| compound | space group | method | remark | highest-frequency Γ mode without LO–TO splitting [cm^-1] |
|---|---|---|---|---|
| Sr2CdSe2F2 | P-4m2, #115 | LDA | without LO-TO splitting | 324 |